Hf2SnS6 (hafnium tin sulfide) (C2/m, monoclinic)
functional: r2SCAN+D3(BJ)
heat of formation: -1.43 eV/atom

YScIn2N4 (yttrium scandium indium nitride) (P-42m, tetragonal)
functional: PET-MAD-S 1.6 (machine-learned potential)
heat of formation: -0.92 eV/atom

BaMgTe2 (barium magnesium telluride) (R-3m, rhombohedral)
functional: PET-MAD-S 1.6 (machine-learned potential)
heat of formation: -1.54 eV/atom

Zn5Se3Te2 (Imm2, orthorhombic)
functional: WC
remark: doubtful: it includes the strain energy of another functional's geometry
heat of formation: -0.55 eV/atom

Nb4ZnGeC2 (P-6m2)
functional: DFT-HSE06
remark: doubtful: it includes the strain energy of another functional's geometry
heat of formation: -0.57 eV/atom

CsZnInBr2Cl4 (C2, monoclinic)
functional: revTPSS
remark: doubtful: it includes the strain energy of another functional's geometry
heat of formation: -1.30 eV/atom

RaPdI6 (radium palladium iodide) (R-3m, rhombohedral)
functional: LAK
heat of formation: -1.01 eV/atom

HfZrO (hafnium zirconium oxide) (P3m1, trigonal)
functional: DFT (LDA)
heat of formation: -2.02 eV/atom

Ba2ScTaO6 (barium scandium tantalum oxide) (P4/mmm, tetragonal)
functional: SevenNet-0 (machine-learned potential)
heat of formation: -3.22 eV/atom

Ba2GaTaO6 (barium gallium tantalum oxide) (P4/mmm, tetragonal)
functional: DFT-r2SCAN
heat of formation: -3.01 eV/atom

LaYSbTe (R3m, rhombohedral)
functional: MACE-MPA-0 (machine-learned potential)
heat of formation: -1.40 eV/atom

CsRbGeBr3Cl (I4mm, tetragonal)
functional: DFT-r2SCAN
heat of formation: -1.57 eV/atom